Computed values

BEEF-vdW run on Co4S3OCl4 (P3m1, #156) finished: enthalpy of formation = -0.6 eV atom⁻¹
PBEsol run on Ru3Zn (P4/mmm) finished: enthalpy of formation = 0.1 eV atom⁻¹